Calculations on a (0001)-oriented alpha-quartz-type BeF$_2$ surface (thickness t = 10.4 Å) with PBE0@PBE yield an ionization potential of 11.9 eV. With DFT (PBEsol), we obtain for the (11-20) surface of NaMoO$_2$ (sodium molybdenum oxide) in R-3m (thickness t = 5.7 Å) an ionization potential of 2.1 eV. With DFT (PBEsol), we obtain for a sheet of SbInSeTe2 (remark: doubtful) an ionization potential of 4.8 eV. In the lab, SnS2 (P-3m1) shows an ionisation energy of 6.44 eV (single crystal, 300 K, slight surface contamination, possible band bending, XPS). Calculations on an ultrathin sheet of berndtite (SnS$_2$) in P-3m1 (3L) with DFT (r2SCAN) yield an ionization potential of 7.0 eV.